First-principles data

compound; symmetry; system; theory; remark; surface energy [J/m²]
BaAlGeH; #156; (01-11) facet; r²SCAN+rVV10; may be polar; 1.00
Sr2CuO2I; R-3m; (10-14) surface; r²SCAN+rVV10; -; 0.54